Simulation summary

* CdAsO₂Cl (P2₁/m): r2SCAN+rVV10 net magnetic moment 0.00 μB/atom
* Bi₃LuO₆ (R3̄): r2SCANh net magnetic moment 0.00 μB/atom
* CoSc₅ (C2/m): r2SCAN meta-GGA net magnetic moment 0.00 μB/atom
* Rh₅Si₃ (Pbam): r2SCAN meta-GGA net magnetic moment 0.00 μB/atom
* CuPt₂Ti (P4/mmm): r2SCAN meta-GGA (remark: the magnetic order is undecided) net magnetic moment 0.00 μB/atom
* kesterite-type ZnCu₂SiTe₄: HSE06+D3 net magnetic moment 0.00 μB/atom
* ZrHf₄N₆ (Cmcm): r2SCAN meta-GGA net magnetic moment 0.00 μB/atom
* U3Ni3Sb4 (I-43d): r2SCAN meta-GGA (remark: the magnetic order is undecided) net magnetic moment 0.00 μB/atom
* RbBa2Bi3O9 (P-3m1): r2SCAN meta-GGA net magnetic moment 0.00 μB/atom
* RhCo₄ (P2₁/m): r2SCAN meta-GGA net magnetic moment 1.64 μB/atom
* Zr₄HO (I4₁md): r2SCAN meta-GGA net magnetic moment 0.00 μB/atom
* Nd₄GeSe₃ (I4/mmm): r2SCAN+rVV10 (remark: 4f moments left out) net magnetic moment 0.00 μB/atom
* LiPt2 (Fd-3m): r2SCAN meta-GGA net magnetic moment 0.00 μB/atom
* HoKTe₂ (R3̄m): r2SCAN+rVV10 (remark: 4f moments left out) net magnetic moment 0.00 μB/atom
* PdBaS₂ (Cmcm): r2SCAN+rVV10 net magnetic moment 0.00 μB/atom
* In₉Pd₂Cs (P6/mmm): r2SCAN+rVV10 net magnetic moment 0.00 μB/atom
* La₄SiO₂ (I4/mmm): r2SCAN meta-GGA net magnetic moment 0.00 μB/atom
* AgZn₂O₄B (P2₁/c): r2SCAN+rVV10 net magnetic moment 0.00 μB/atom
* BiLa₃S₆ (P2₁/m): r2SCAN meta-GGA net magnetic moment 0.00 μB/atom
* BiIn₁₆As₁₅ (I4̄3m): r2SCAN+rVV10 net magnetic moment 0.00 μB/atom
* Ru₂Y (P6₃/mmc): r2SCAN+rVV10 net magnetic moment 0.04 μB/atom
* Sr₂Ge (distrontium germanide) (Pnma): HSE06+D3 net magnetic moment 0.00 μB/atom
* Cu₂SrSiSe₄ (I222): r2SCANh net magnetic moment 0.00 μB/atom
* Zr2TcAl (P4/mmm): r2SCAN meta-GGA net magnetic moment 0.00 μB/atom
* Ag₂KPS₄ (I4̄2m): r2SCAN meta-GGA net magnetic moment 0.00 μB/atom
* Sn₃In₂Ba₃ (Cmcm): r2SCAN+rVV10 net magnetic moment 0.00 μB/atom
* LaSiBr (P3̄m1): r2SCAN+D4 net magnetic moment 0.00 μB/atom
* CuZr₄Ge (P4/mcc): r2SCAN meta-GGA net magnetic moment 0.00 μB/atom
* BiAuAs (P2₁3): r2SCAN meta-GGA net magnetic moment 0.00 μB/atom
* La3SnN (Pm-3m): r2SCAN meta-GGA net magnetic moment 0.00 μB/atom
* CdLi₂SiSe₄ (I4̄2m): r2SCAN+rVV10 net magnetic moment 0.00 μB/atom
* MgZnTe2 (P3m1): HSE06 hybrid DFT net magnetic moment 0.00 μB/atom